ilmenite-type CoMnO3 was studied in r2SCAN meta-GGA, where its computed minimum direct band gap equals 0.64 eV.
Beryllium incorporated on the aluminum sublattice in Al2CS (I-42d) was studied in the study of a defect (r2SCAN, against HSE06's band edges, with one trapped carrier's self-interaction removed), where its formation energy of the defect with the Fermi level at mid-gap, under growth conditions that favour it equals 1.96 eV.
Nb4O15Ra5 (P-3m1) was studied in r2SCAN+rVV10, where its mass per unit volume equals 8.08 g/cc, its energy relative to competing phases equals -48 meV atom⁻¹ and its cohesion energy equals 6.45 eV atom⁻¹.
Be2CdSe3 (Cmc2_1) was studied in r2SCAN meta-GGA, where its mass per unit volume equals 4.99 g/cc, its energy relative to competing phases equals 24 meV atom⁻¹ and its cohesion energy equals 3.57 eV atom⁻¹.
Br6PbPt (C2/c) was studied in r2SCAN+rVV10, where its ΔE_f equals -0.6 eV atom⁻¹.
Within r2SCAN+rVV10, VTeS (C2/m) is found to have an exfoliation energy per unit area of 21.8 meV/Å^2 and an exfoliation energy E_exf (dispersion term omitted) of 4.22 meV/Å^2.
A (111) slab of CdF6U (Fm-3m) was studied in r2SCAN+rVV10, where its surface energy γ equals 0.6 J/m^2.
BRu (P-6m2) was studied in DFT (PBEsol), where its mean atomic volume equals 10 Å^3/atom.
Within rev-vdW-DF2, GaInSe2 (P3m1) is found to have a mass per unit volume of 4.42 g/cc and an energy relative to competing phases of 181 meV atom⁻¹.
A lithium interstitial in BaNb4O17Ti3 (Cmcm) was studied in r2SCAN meta-GGA, where its partial atomic volume of a single added Li atom equals -2.1 Å³ and its Δμ_tot of the cell upon incorporation of a single Li atom equals 0.97 Bohr magnetons.
Iron incorporated on the cadmium sublattice in wurtzite CdS (P6_3mc) was studied in the study of a defect in DD-RSH-CAM (with r2SCAN+rVV10's lattice and size correction), where its donor level below the CBM (DD-RSH-CAM) equals 1.88 eV and its DD-RSH-CAM energy separation between the deepest defect level and the nearer of the VBM and CBM equals 0.94 eV.
A (001) slab of AgHf2 (I4/mmm) (sites: 1) was studied in RPA, on RPBE's structures, where its F adsorption energy (RPA) equals -1.77 eV.